Computed values

Crystal & Space group & Theory & Remark & E_f [eV atom⁻¹] \\
\hline
Nb2WMo & #123 & hybrid DFT (HSE06) & doubtful: it includes the strain energy of another functional's geometry & -0.09 \\
Sc3CoSn3Ge2 & #189 & hybrid DFT (HSE06) & - & -0.39 \\
Pb2ZnSnTe4 & P4/mmm & DFT-PBEsol & - & -0.23 \\
Hf2Ir & #140 & vdW-DF2 & doubtful: it includes the strain energy of another functional's geometry & -0.66 \\
Zn4SSe3 & #25 & DFT-PBEsol & - & -0.70 \\
In4AsP3S8Se8 & #5 & DFT-PBEsol & - & -0.27 \\
Ag2NiSiTe4 & #121 & BLYP & doubtful: it includes the strain energy of another functional's geometry & 0.04 \\
Rb3NbSeTe3 & R3m & DFT (LDA) & - & -0.83 \\
Cd2SnSeTe2 & #71 & PET-OMat-S (machine-learned potential) & - & -0.34 \\
Bi2SeO6 & Ccce & WC & doubtful: it includes the strain energy of another functional's geometry & -1.04 \\
Ta5Mn4Ni & P4/mmm & DFT (LDA) & - & -0.22 \\
TaMo3 & Immm & PET-OMat-S (machine-learned potential) & - & -0.12 \\
Rh7Si & #225 & PET-OMat-S (machine-learned potential) & - & -0.19 \\
Ag2SbGaSe4 & #40 & DFT-PBEsol & doubtful: it relaxed to a cell whose proportions differ from the given one's by over 8% & -0.17 \\
TaNb6WC4 & #156 & DFT (r2SCAN) & - & -0.57 \\
NbCr6Ge6 & #191 & DFT-PBEsol & - & -0.15 \\